* SnPb3Se2Te2 (C2/m): GGA-PBEsol density 7.916 g/cm³, mean distance to the nearest neighbour 3.063 Å, lattice constant a 14.64 Å, lattice constant b 4.407 Å, lattice constant c 7.613 Å, β of the conventional cell 99.82 °
* MnFeCo6 (P4/mmm), -2.4% uniaxial strain along [110]: MACE-MPA-0 (machine-learned potential) energy relative to the unstrained cell 3.607 meV/atom, uniaxial stress, positive in tension -4.694 GPa